Crystal; System; Theory; Remark; Result
t-phase (P42/nmc) HfO2 containing 12.5 at.% La on a cation basis and compensating V_O on 3.12% of the O sites, with La successively filling adjacent cation planes parallel to (001) of the polar phase; Hf28La4O62 periodic cell, no epitaxial constraint, relaxed lattice; r2SCAN+rVV10; the tetragonal cell is distorted, and is tetragonal only on average; cell volume divided by the number of cation sites 34.25 Å3
Ca/Ge co-substituted wurtzite GaN with cation-site fractions of 25% Ca and 25% Ge; cell relaxed to zero stress, single Ga24Ca12Ge12N48 SQS, all units switched together via the layered hexagonal phase; r2SCAN+rVV10; -; "VTS per cation 24.53 Å3; axial ratio c/a at the transition state 1.336; computed energy gap (at the transition state) 0.8 eV"
Mg/Zr co-substituted wurtzite AlN with cation-site fractions of 8.33% Mg and 8.33% Zr; (0001) film, in-plane biaxial strain 0%, a single quasi-random Al40Mg4Zr4N48 configuration, best (lowest) unconstrained path found for reversing P in 48 f.u.; r2SCAN+rVV10; -; "VTS per cation 22.08 Å3; axial ratio c/a at the transition state 1.594; computed energy gap (at the transition state) 2.6 eV"
tetragonal (P42/nmc) HfO2 with Lu on 6.25% of the cation sites and compensating vacancies on 1.56% of the O sites; clamped to the polar phase's (111) plane at -2% biaxial strain, in its own lowest orientation, one quasi-random Hf30Lu2O63 cell; r2SCAN+rVV10; the tetragonal cell is distorted, and is tetragonal only on average; "cell volume divided by the number of cation sites 33.29 Å3; average in-plane stress (positive = tensile, negative = compressive) -1.2 GPa"
zb-Zn0.67Mg0.33O:Ce with Ce on 4.17% of cation sites and compensating cation vacancies on 4.17%; fully relaxed, single Zn28Mg16Ce2O48 SQS; r2SCAN+rVV10; -; cell volume divided by the number of cation sites 23.68 Å3
polar Pca2₁ Hf0.5Zr0.5O2 containing Zn on 3.12% of cation sites together with compensating O-site vacancies on 1.56% of O sites; (111) film, 0% biaxial strain, Zr16Hf15ZnO63 SQS cell, homogeneous polarization switching via the tetragonal phase; r2SCAN+rVV10; -; "VTS per cation 33.45 Å3; computed energy gap (at the transition state) 4.3 eV"
polar Pca2₁ Hf0.5Zr0.5O2 containing Sc on 12.5% of cation sites together with compensating O-site vacancies on 3.12% of O sites; epitaxial constraint: polar phase (001), biaxial strain +2%, orientation of lowest energy for this phase, 1 SQS, Hf14Zr14Sc4O62; r2SCAN+rVV10; -; "cell volume divided by the number of cation sites 34.14 Å3; average in-plane stress (positive = tensile, negative = compressive) 5.5 GPa"
Ti-alloyed polar Pca2₁ ZrO2 with Ti on 12.5% of cation sites; (001) film, in-plane biaxial strain +2%, a single quasi-random Zr28Ti4O64 configuration, best (lowest) unconstrained path found for reversing P in 32 f.u.; r2SCAN+rVV10; -; "VTS per cation 34.46 Å3; computed energy gap (at the transition state) 3.5 eV"
Pca2₁ Hf0.5Zr0.5O2 with Y on 6.25% and Ta on 6.25% of the cation sites; film orientation (001), biaxial strain +2%, one Hf14Zr14Y2Ta2O64 SQS, switching path: uniform, polar ↔ spacer layer swap; r2SCAN+rVV10; -; "VTS per cation 34.88 Å3; computed energy gap (at the transition state) 4.3 eV"
polar Pca2₁ HfO2 containing Y on 6.25% of cation sites together with compensating O-site vacancies on 1.56% of O sites; (001) film, in-plane biaxial strain +2%, a single quasi-random Hf30Y2O63 configuration, best (lowest) unconstrained path found for reversing P in 32 f.u.; r2SCAN+rVV10; the saddle is unconfirmed; "VTS per cation 34.75 Å3; computed energy gap (at the transition state) 4.0 eV"
antipolar Pbca-ZrO2 with 1.56% O-site vacancies that are not charge-compensated; lattice-matched to the (111) plane of the polar phase at -2% biaxial strain, in its own lowest-energy orientation, Zr32O63 supercell; r2SCAN+rVV10; -; "cell volume divided by the number of cation sites 32.87 Å3; average in-plane stress (positive = tensile, negative = compressive) -7.6 GPa"
w-ZnS:Mg with Mg at 33.3% of cation sites; cell relaxed to zero stress, single Zn32Mg16S48 SQS, all units switched together via the layered hexagonal phase; r2SCAN+rVV10; -; "VTS per cation 39.75 Å3; axial ratio c/a at the transition state 1.375; computed energy gap (at the transition state) 2.1 eV"
polar orthorhombic (Pca21) HfO2 with La on 6.25% of the cation sites and compensating vacancies on 1.56% of the O sites; (111) film at +3% biaxial strain, one quasi-random Hf30La2O63 cell; r2SCAN+rVV10; -; "cell volume divided by the number of cation sites 34.93 Å3; mean anion polar displacement (fluorite reference) 0.230 Å; average in-plane stress (positive = tensile, negative = compressive) 8.0 GPa"
Pca2₁ HfO2 with Y on 9.38% and V on 9.38% of the cation sites; unstressed, one Hf26Y3V3O64 SQS, uniform polarization inversion, SA-type oxygen displacement across the cation planes, Pbcm structure on the path; r2SCAN+rVV10; -; "VTS per cation 32.46 Å3; computed energy gap (at the transition state) 2.1 eV"
La-substituted Pbca ZrO2 (antipolar orthorhombic), La/(all cations) = 6.25%, compensating O vacancy site fraction = 1.56%; epitaxial constraint: polar phase (111), biaxial strain 0%, orientation of lowest energy for this phase, 1 SQS, Zr30La2O63; r2SCAN+rVV10; -; "cell volume divided by the number of cation sites 34.31 Å3; average in-plane stress (positive = tensile, negative = compressive) 0.1 GPa"
polar Pca2₁ HfO2 containing Sc on 12.5% of cation sites together with compensating O-site vacancies on 3.12% of O sites; film orientation (111), biaxial strain 0%, one Hf28Sc4O62 SQS, switching path: uniform, polar ↔ spacer layer swap; r2SCAN+rVV10; the band's highest image may be no saddle; "VTS per cation 33.49 Å3; computed energy gap (at the transition state) 4.3 eV"